gaseous Al(SiCl3)Cl2
functional: PBE0-D3(BJ)
dipole moment: 0.20 D
HOMO energy: -8.50 eV
calculated HOMO-LUMO gap: 6.15 eV
zero-point energy: 25.3 kJ/mol
standard entropy at 298 K: 451 J/(mol K)
harmonic wavenumber of the strongest infrared band: 579 cm-1

gas-phase dissociation NHMe → CH3 + NH, parent molecule: methylaminyl radical
functional: B2GP-PLYP-D3(BJ)//ωB97X-D3(BJ)
remark: not checked against measurements
bond dissociation energy at 0 K: 3.23 eV

insertion channel of the gas-phase SiF2 + AlF3 reaction leading to Al(SiF3)F2
functional: ωB97X-D3(BJ)
Al-F distance (reacting bond in the first reactant): 1.64 Å
Al-F Mayer bond order (reacting bond in the first reactant): 1.15
Hirshfeld charge on the Al in the first reactant: 0.86 e

loss of one O atom from adsorbed CCO to the Ru(0001) surface, leaving C2* and O*, at an oxygen precoverage of 13.8 atoms per nm², 1.02 nm² of surface per periodic cell
functional: rev-vdW-DF2
remark: this method missed its lab check on clean surfaces' barriers
activation barrier from the adsorbed reactant: 4.44 eV
reverse activation barrier from the separately adsorbed products: 0.76 eV
energy of the transition state less that on the clean surface, both relative to the gas: 4.20 eV

amorphous oxide with a metal composition of In:Ga:Zn = 2:1:1, O atom (of a hydroxyl; neighbours In at 2.18 Å (which has 5 O), In at 2.28 Å (6 O), In at 2.38 Å (5 O); H at 0.977 Å; 0.98 Å from the defect) at interstitial H (charge +1; as a hydroxyl; nearest metals In at 2.6 Å, Ga at 2.6 Å, In at 2.7 Å, Ga at 2.8 Å and In at 2.8 Å)
functional: r2SCAN with half a core hole
remark: such values missed their lab check; a learned potential made the glass
shift of the onset of the O K-edge absorption (relative to the same atom without the defect): 2.47 eV
shift of the centroid of the O K-edge absorption (relative to the same atom without the defect): 1.56 eV

clean (2 × 1) Si(001) surface, band of the As-H stretch of AsH2 bonded to Si (the higher in wavenumber of 2 such; one mode per cell) at the reacting site after the step AsH3(g) → AsH2* + H* (at the two atoms of one dimer (bare Si and bare Ge)), cell covering 2.4 square nanometres
functional: PBEsol
remark: not checked against measurements; the product may have lower forms
infrared intensity (per cell, field normal to the surface): 2.8 km/mol

reaction Pt(CH3)3Cp(g) + SiH3CH3(g) → PtSi(s) + CpH(g) + 2 C2H4(g) + 3 H2(g)
functional: RPBE//rev-vdW-DF2
remark: this method missed its lab check, putting depositions too far uphill
electronic reaction energy: -0.35 eV
reaction free energy with each gas at 1 bar (200 °C): -3.05 eV
reaction free energy with each gas at 1 bar (300 °C): -3.52 eV
reaction free energy with each gas at 1 bar (400 °C): -3.99 eV

gas-phase reaction Rh(iPr-amd)(C2H4)2 → Rh(iPr-amd)(C2H4) + C2H4, iPr-amd: N,N'-diisopropylacetamidinato
functional: a collision-limit estimate on ωB97M(2)//PBE0-D3(BJ)
remark: not checked against measurements
log10 of an upper bound on the high-pressure rate constant in s⁻¹ (200 °C): 1.5
log10 of an upper bound on the high-pressure rate constant in s⁻¹ (300 °C): 4.6
log10 of an upper bound on the high-pressure rate constant in s⁻¹ (400 °C): 6.7

Sr_Hf + V_O complex at the (010)-plane 180° domain wall in Pca2₁ orthorhombic Hf0.5Zr0.5O2, wall propagation by O passage through the cation plane, tetragonal mode flipped with zero polar-layer shift (local Pbca stacking), (001)-layered cations, total defect charge 0, sites (0, 0, 0) and (0.25, -0.25, -0.25) of the nonpolar prototype cell, 3-fold O site, areal pair density 1/(53 Å²)
functional: r2SCAN on r2SCAN+rVV10 geometries
remark: not checked against measurements
barrier for the same area of wall without the defect: 0.774 eV

cubic carbon (Fd-3m), Mn_i diffusion, path: the lowest for long-range travel, charge +1
functional: HSE06
remark: a doubtful electronic state; the same calculation in r2SCAN missed its lab check
migration volume (positive if pressure raises the barrier): 1.5 Å³
slope of the migration barrier with tensile biaxial strain in the (001) plane (minimum over orientations): -120 meV/%
slope of the migration barrier with tensile biaxial strain in the (001) plane (maximum over orientations): -57 meV/%
slope of the migration barrier with tensile strain under uniaxial stress along [110] (minimum over orientations): -143 meV/%
slope of the migration barrier with tensile strain under uniaxial stress along [110] (maximum over orientations): 87 meV/%

amorphous InGaZnO4, Ga atom (bonded to 4 O; 3.81 Å from the defect) at an O vacancy (charge +2; the missing O was bonded to 2 In and 1 Ga; nearest metals In at 2.3 Å, In at 2.5 Å, Ga at 3.0 Å, In at 3.2 Å and Ga at 3.4 Å)
functional: LAK on r2SCAN geometries
remark: such values missed their lab check; a learned potential made the glass
quadrupole coupling C_Q of ⁷¹Ga: -6.7 MHz

amorphous SiO2 with 4.1 OH per nm², reaction [C6H4N3]* + Ru(EtCp)2 → EtCp* + [C6H4N3]Ru(EtCp) (Ru(EtCp)2 = bis(ethylcyclopentadienyl)ruthenium) at a full inhibitor layer of benzotriazole (bound by benzotriazole + OH* → C6H4N3* + H2O; 2.1 per nm²), 1.45 nm² cell
functional: optB88-vdW//r2SCAN+rVV10
remark: not checked against measurements; a higher saddle may lie on the way; from a constrained structure, not a true saddle; one patch of a glass that a learned potential made; the slab has a lower form
transition-state energy (relative to the separated reactants): 2.99 eV
activation barrier (from the adsorbed state): 4.33 eV

epitaxial Al film lattice-matched in plane to single-layer WS2, 3 ML coverage
functional: r2SCAN+rVV10
work function: 4.58 eV
shortest distance from the first layer to substrate S: 2.71 Å
Bader charge per atom of the first layer: 0.15 e
magnitude of the top layer's Hirshfeld spin moment per atom: 0.00 μB

Si–N hydrolysis at Si(NH2)2-NH in cyclic Si(NH2)2NH(SiH2NH)2 (silicon nitride cluster model, aq, H3PO4-assisted), 3 additional explicit waters, etchant concentration 1 mol/L, associative mechanism, alternative to the lowest-energy path located
functional: ωB97M-V/C-PCM//B3LYP-D4
remark: this method missed its lab check; ωB97M-V's Si-N barriers are far below those from measured etch rates
Gibbs energy barrier at 25 °C (largest rise from the reactants or any minimum reached first): 82.8 kJ/mol

monoclinic (P21/c) ZrO2 with Y on 3.12% of the cation sites and Ta on 3.12% of the cation sites, stress-free, one quasi-random Zr30YTaO64 cell
functional: PBEsol
remark: not checked against measurements
shortest edge of the pseudocubic cell: 5.132 Å
middle edge of the pseudocubic cell: 5.213 Å
longest edge of the pseudocubic cell: 5.297 Å

Rh(CH2CHCH2)3 adsorbed on Rh(111) with an H precoverage of 12.7 nm⁻², 1.57 nm² of surface per periodic cell
functional: RPBE//rev-vdW-DF2
remark: the same calculation in rev-vdW-DF2 missed its lab check on clean surfaces; it may split as it lands
change in adsorption energy from the clean surface (positive if weaker): 0.22 eV

F at a subsurface interstitial site of Si-terminated Mo3Si(110), F areal density 1.5 nm⁻², energetically preferred site in the top 2.15 Å of the solid
functional: rev-vdW-DF2
vibrational frequency of F in the fixed host (lowest of three modes): 223 cm⁻¹
vibrational frequency of F in the fixed host (middle of three modes): 299 cm⁻¹
vibrational frequency of F in the fixed host (highest of three modes): 396 cm⁻¹

vacant O site in amorphous In–Ga–Zn oxide (In:Ga:Zn = 1:3:6)
functional: r2SCAN
remark: a learned potential made the glass; not checked against measurements; the RPA puts such levels lower in energy
standard deviation over samples of the transition level (+2/0, between each charge's most stable site): 0.11 eV

gas-phase dissociation SiMe3(NCO)⁻ → SiMe2(NCO) + CH3⁻
functional: ωB97M-V//ωB97X-D3(BJ)
remark: not checked against measurements; the ion is at best metastable; a dipole-bound anion wouldn't show in this basis
dissociation energy at 0 K: 3.36 eV

pseudomorphic Ru on bare ZrN(100)
functional: rev-vdW-DF2
remark: the same calculation in r2SCAN+rVV10 missed its lab check on wetting; a stack has a lower form in a 2×2 cell
energy per atom to add monolayer 2 from the unstrained bulk metal: 0.30 eV
energy per atom to add monolayer 3 from the unstrained bulk metal: 0.27 eV

pair of neutral Ca and Rb atoms in vacuum, spin treatment: unrestricted, state: lowest found
functional: scalar-relativistic r2SCAN
net number of unpaired spins (1.2 Å apart): 1
net number of unpaired spins (1.3 Å apart): 1
net number of unpaired spins (1.4 Å apart): 1
net number of unpaired spins (1.5 Å apart): 1
net number of unpaired spins (1.6 Å apart): 1
net number of unpaired spins (1.8 Å apart): 1

lanthanum and tungsten co-doped tetragonal-phase HfO2 (P42/nmc), at 6.25% and 3.12% of cation sites, respectively, zero pressure, one Hf29La2WO64 SQS
functional: HSE06 on r2SCAN+rVV10 geometries
remark: not checked against measurements; the tetragonal cell is distorted, and is tetragonal only on average
highest filled level relative to the polar Pca21 phase's (aligned at the anions): -0.15 eV
lowest empty level relative to the polar Pca21 phase's (aligned at the anions): 0.30 eV

the reaction BCl3* → BCl2* + Cl* on Mo(111)
functional: r2SCAN+rVV10//rev-vdW-DF2
remark: not checked against measurements
reaction energy (each species adsorbed separately): -0.54 eV

V_O with added N near the a-HfO2/a-In2O3 interface, a-HfO2 side of interface 1, d = 1.0 Å
functional: HISS
remark: one site in one model; a lower structure may be missing; includes a wider rearrangement of the stack; not checked against measurements
passivation reaction energy (negative if exothermic) exchanging atoms with N2 molecules (Fermi level at mid-gap of amorphous In2O3): 0.70 eV
passivation reaction energy (negative if exothermic) from NH3, releasing 3/2 H2 (Fermi level at mid-gap of amorphous In2O3): 1.93 eV

gaseous CaBr⁻, singlet, anion of: calcium monobromide
functional: ωB97X-D3(BJ)
Hirshfeld charge on the Ca atom: -0.47 e
Hirshfeld charge on the Br atom: -0.53 e

tetragonal AuHf2 (I4/mmm)
functional: r2SCAN + Boltzmann transport with electron-phonon scattering
remark: this method missed its lab check
phonon-limited resistivity at 295 K (along a): 19.8 μΩ cm
phonon-limited resistivity at 295 K (along c): 24.3 μΩ cm
phonon-limited resistivity at 295 K (from the conductivity's mean over directions): 21.1 μΩ cm
electron mean free path at 295 K, as ρλ over the phonon-limited resistivity: 10.8 nm

amorphous oxide with a metal composition of In:Ga:Zn = 10:1:1, O atom (bonded to 4 In; 2.92 Å from the defect) (the higher in coupling of 2 such) at an O vacancy holding two H (charge +2; as one H on metal and a hydroxyl; the missing O was bonded to 4 In; nearest metals In at 2.1 Å, In at 2.2 Å, In at 2.3 Å, In at 2.3 Å and In at 3.4 Å)
functional: r2SCAN
remark: such values missed their lab check; a learned potential made the glass
quadrupole coupling C_Q of ¹⁷O: 1.92 MHz
field-gradient asymmetry η: 0.64

a 6-atom Au cluster on Cu(111), lowest heaped or upright form
functional: r2SCAN+rVV10
shortest Au-Au distance within the cluster: 2.71 Å
shortest distance to a surface Cu atom: 2.47 Å
net Bader charge on the cluster: -1.17 e
net Hirshfeld spin moment on the cluster: 0.0 μB
adhesion energy against the free cluster frozen in this shape (positive if bound): 10.14 eV

dissociation of adsorbed CHCHCHC into adsorbed CCHCHC and H on the N/Ti-terminated TiN(100) surface
functional: optB88-vdW//rev-vdW-DF2
remark: the same calculation in rev-vdW-DF2 missed its lab check
activation barrier from the adsorbed reactant: 1.53 eV

pair of neutral Mn and Sn atoms in vacuum, energetically most favorable electronic state identified
functional: scalar-relativistic r2SCAN
highest occupied orbital energy (1.3 Å apart): -4.08 eV
highest occupied orbital energy (1.4 Å apart): -3.93 eV
highest occupied orbital energy (1.5 Å apart): -4.06 eV
highest occupied orbital energy (1.6 Å apart): -3.91 eV
highest occupied orbital energy (1.8 Å apart): -4.30 eV
highest occupied orbital energy (2 Å apart): -4.64 eV

interstitial hydrogen in amorphous indium gallium zinc oxide (In:Ga:Zn = 1:2:1), 171-atom cell, configuration 4
functional: r2SCAN
remark: a learned potential made the glass; the activation energy is too high, to judge by measurements
long-range migration barrier from the deepest site (charge +1): 1.56 eV

Σ9 (111)/(-1-15)[1-10] asymmetric tilt grain boundary in rock-salt ZrN
functional: PBEsol
remark: not checked against measurements
grain boundary energy: 2.518 J/m²